First-principles data

* ScBiSb₂Te₆ (space group Pm): r²SCAN+rVV10 (remark: doubtful: it includes the strain energy of another functional's geometry) energy of mixing ΔE_mix (reference states: BiSbTe₃ and ScSbTe₃, both in space group P2/m) -4.176 meV per atom